PET-OMAD-S (machine-learned potential) gives GaB3P4 in #215 an isotropic aggregate VP of 8.690 km s⁻¹, a transverse wave speed cT in a polycrystalline solid of 5.232 km s⁻¹ and a θD from the mean sound velocity of 723.8 K. DFT (LDA) gives Rb4IF3 in #221 a ⟨ε∞⟩ of 2.360, a long-wavelength index of refraction (isotropic average) of 1.536 and an optical birefringence (extraordinary minus ordinary) of 0.000.